First-principles data

| Crystal | Symmetry | Theory | Volume [Å³ per atom] |
|---|---|---|---|
| BaLaFeO4 | Pnma | r²SCAN+U | 15.0 |